DFT results

Task: estimate the vdW-DF-cx result for a neutral Cu vacancy (site 4 of 4) in Au3Cu7 (P-1) (30-atom cell).
Answer: density of states within about 0.4 eV of the Fermi level 0.281 states/eV per atom

Q: What does r²SCAN give for Zn substituting for Au (next to 3 Mg and 6 Sc) in MgScAu (P-62m) (1 in 9)?
A: The density of states within about 0.4 eV of the Fermi level is 0.756 states/eV per atom.

Task: estimate the GGA-PBEsol result for Ti2Ru3Ga (P-3m1).
Answer: formation energy -0.7 eV/atom

Q: What does r²SCAN+rVV10 give for FeAlF6 (P-31c)?
A: The computed widest gap near the Fermi level is 3.073 eV and the computed gap between filled and empty levels is 3.073 eV.

Task: estimate the HISS result for a titanium substitutional on scandium (Ti_{Sc}) (next to 12 Al, 3 La and 1 Sc) in monoclinic LaSc₃Al₈ (Cm) (1/9 substitution).
Answer: density of states within about 0.4 eV of the Fermi level 0.411 states/eV per atom

Q: What does optB88-vdW give for La substituting for Ta in β-TaNO (P21/c) (1 in 8) (remark: doubtful: it includes the strain energy of another functional's geometry)?
A: The substitution energy is 2.3 eV.

Task: estimate the vdW-DF3-opt2 result for BSi2P (I-42d) (remark: doubtful: it includes the strain energy of another functional's geometry).
Answer: formation energy -0.2 eV/atom

Task: estimate the HSE result for a film with its surfaces parallel to the (110) planes of Zr₂FeIn (~9 Å thick, indexed on the ordered crystal's axes, outermost In replaced by Al).
Answer: density of states within about 0.2 eV of the Fermi level 0.434 states/eV per atom